free-standing HfO2 slab (parent phase: monoclinic P21/c, orientation: (011), cation layers: 8), biaxially strained by -3%, no adsorbates; r2SCAN+rVV10 (remark: not checked against measurements); xx component of the bulk stress tensor at equal strain (x along the 4.93 Å in-plane cell vector, positive for tension) -10.32 GPa; in-plane stress perpendicular to the 4.93 Å cell edge in the bulk crystal at the same strain (tensile positive) -12.38 GPa; magnitude of the in-plane shear stress along the 4.93 Å cell edge in the bulk crystal at the same strain 1.64 GPa; surface stress along the 4.93 Å cell edge (tensile positive) 0.95 N/m; in-plane surface stress normal to the 4.93 Å lattice vector (positive = tensile) 6.60 N/m; abs. shear surface stress (along the 4.93 Å cell axis) 1.20 N/m